First-principles data

HSE06 predicts that K2Cu2Pt3S8 in C2/m has a computed bandgap energy of 1.19 eV.
r2SCAN gives In₂BiO₃F₃ in Pca2₁ a net magnetization of 0.00 μ_B/atom.
HSE06 predicts that tin tetraborate in Pmn2₁ has a computed bandgap energy of 4.79 eV.
r2SCAN gives Zn₂Ir₃Nb in R-3m (no spin) a bulk modulus of 227 GPa.
HSE06 predicts that Mg₆B₁₄O₃₀S in R3 has a computed bandgap energy of 5.64 eV.
r2SCAN predicts that ErPr₃O₆ in R-3 has a heat of formation of -3.68 eV atom⁻¹.
r2SCAN gives Ru3Ir in R-3m a shear modulus of 207 GPa and a Young modulus of 520 GPa.
r2SCAN gives CdZnSi2P4 in I-4 a net magnetization of 0.00 μ_B/atom.
r2SCAN+rVV10 predicts that NaMg4Ti in Pmma has a shear modulus of 20 GPa and a Young modulus of 51 GPa.
r2SCAN predicts that Sc₈CsGe₂S₈ in P2/m has a computed bandgap energy of 0.00 eV.
r2SCAN predicts that the (0001) Ta₂CAs₂ surface in P-3m1 has a work function Φ of 5.28 eV.
r2SCAN gives the (100) OsHoSr₂O₆ surface in I4/m a surface formation energy of 1.39 J/m^2.
r2SCAN+rVV10 predicts that tritin tetroxide in Pca2₁ has a net magnetization of 0.00 μ_B/atom.
r2SCAN gives CrNbC in P4/nmm an E_surf for the lowest-energy termination of the most easily formed face of 1.59 J/m^2 and a work function of the most stable termination of the lowest-energy surface of 3.24 eV.
r2SCAN gives Sc₄Pt₃PdO₁₄ in R-3m a shear modulus of 114 GPa and a Young modulus of 293 GPa.
r2SCAN gives the (221) InLa₃B surface in Pm-3m a surface formation energy of 0.81 J/m^2.